orthorhombic ScMn2C2 in Fddd, C 1s level, reference: graphite, in space group 194 | r2SCAN | binding energy from the Fermi level: 283.02 eV | binding energy shift: -1.38 eV | initial state part of the shift: -0.08 eV | screening part of the shift: -1.30 eV
tetragonal Pd23Pt6Sb in I4/mmm, Pd 3d level, reference: palladium, in space group 225 | r2SCAN | binding energy from the Fermi level: 335.29 eV | binding energy shift: 0.21 eV | initial state part of the shift: 0.08 eV | screening part of the shift: 0.13 eV
tetragonal La2Ni2In in P4/mbm, Ni 2p level, reference: NiAl, in space group 221 | r2SCAN | binding energy from the Fermi level: 852.14 eV | binding energy shift: -0.66 eV | initial state part of the shift: -0.56 eV | screening part of the shift: -0.10 eV
tetragonal NiPdGe in P4/nmm, Ge 3d level, reference: germanium, in space group 227 | r2SCAN | binding energy from the Fermi level: 29.17 eV | binding energy shift: -0.19 eV | initial state part of the shift: 0.14 eV | screening part of the shift: -0.33 eV
ScCu2Si2 in I4/mmm, Sc 2p3/2 core level | HSE06 | binding energy from the Fermi level: 398.71 eV
InBi in P4/nmm, Bi 4f7/2 core level | HSE06 | binding energy from the Fermi level: 155.20 eV
orthorhombic Fe3Al2Si4 in Cmcm, Si 2p level, reference: silicon, in space group 227 | r2SCAN | binding energy from the Fermi level: 99.52 eV | binding energy shift: 0.73 eV | initial state part of the shift: 0.86 eV | screening part of the shift: -0.12 eV
orthorhombic Cu2GeS3 (copper germanium sulfide) in Imm2, Ge 3d level, reference: germanium, in space group 227 | r2SCAN | binding energy from the Fermi level: 30.59 eV | binding energy shift: 1.23 eV | initial state part of the shift: 1.50 eV | screening part of the shift: -0.27 eV
cubic Ti3AlC4 in Pm-3m, Al 2p3/2 level | HSE06 | binding energy from the Fermi level: 71.93 eV
CoPtO2 in R-3m, Pt 4f core level, reference: platinum, in space group 225 | r2SCAN | binding energy from the Fermi level: 71.93 eV | binding energy shift: 0.86 eV | initial state part of the shift: 0.36 eV | screening part of the shift: 0.50 eV
cubic Ta4CN3 in Pm-3m, N 1s level | HSE06 | binding energy from the Fermi level: 398.01 eV
orthorhombic CoInSn in Fddd, Co 2p level, reference: CoTe2, in space group 164 | r2SCAN | binding energy from the Fermi level: 777.75 eV | binding energy shift: -0.31 eV | initial state part of the shift: 0.06 eV | screening part of the shift: -0.37 eV
rock-salt TaC in Fm-3m, Ta 4f7/2 core level | HSE06 | binding energy from the Fermi level: 23.44 eV
A15 trimolybdenum silicide in Pm-3n, Si 2p3/2 level | HSE06 | binding energy from the Fermi level: 99.66 eV
tau-MnAl in P4/mmm, Al 2p core level, reference: aluminium, in space group 225 | r2SCAN | binding energy from the Fermi level: 72.02 eV | binding energy shift: -0.68 eV | initial state part of the shift: -0.98 eV | screening part of the shift: 0.30 eV
orthorhombic Sc6Pd5Al in Cmmm, Al 2p level, reference: aluminium, in space group 225 | r2SCAN | binding energy from the Fermi level: 71.71 eV | binding energy shift: -0.99 eV | initial state part of the shift: -0.94 eV | screening part of the shift: -0.05 eV
hexagonal ZnWN2 in P6_3mc, W 4f level, reference: tungsten, in space group 229 | r2SCAN | binding energy from the Fermi level: 32.97 eV | binding energy shift: 1.57 eV | initial state part of the shift: 1.27 eV | screening part of the shift: 0.30 eV
HfTi3N4 in Pm-3m, Ti 2p core level, reference: titanium, in space group 194 | r2SCAN | binding energy from the Fermi level: 454.78 eV | binding energy shift: 0.98 eV | initial state part of the shift: 1.18 eV | screening part of the shift: -0.20 eV
CoGe2 in Cmce, Co 2p core level, reference: CoTe2, in space group 164 | r2SCAN | binding energy from the Fermi level: 778.04 eV | binding energy shift: -0.02 eV | initial state part of the shift: 0.12 eV | screening part of the shift: -0.14 eV
tetragonal BaNi2P2 in I4/mmm, Ni 2p level, reference: NiAl, in space group 221 | r2SCAN | binding energy from the Fermi level: 852.84 eV | binding energy shift: 0.04 eV | initial state part of the shift: 0.26 eV | screening part of the shift: -0.22 eV
Ti2InN MAX phase, In 3d level, reference: indium, in space group 139 | r2SCAN | binding energy from the Fermi level: 443.83 eV | binding energy shift: -0.07 eV | initial state part of the shift: -0.07 eV | screening part of the shift: 0.01 eV
monoclinic Y5Si4 in P2_1/c, Si 2p level, reference: silicon, in space group 227 | r2SCAN | binding energy from the Fermi level: 97.98 eV | binding energy shift: -0.81 eV | initial state part of the shift: -0.39 eV | screening part of the shift: -0.42 eV
Y2Mo3Si4 in P21/c, Mo 3d core level, reference: molybdenum, in space group 229 | r2SCAN | binding energy from the Fermi level: 227.51 eV | binding energy shift: -0.39 eV | initial state part of the shift: -0.20 eV | screening part of the shift: -0.19 eV
Au8Al2Sn in C2/m, Sn 3d core level, reference: white tin, in space group 141 | r2SCAN | binding energy from the Fermi level: 485.27 eV | binding energy shift: 0.37 eV | initial state part of the shift: 0.29 eV | screening part of the shift: 0.08 eV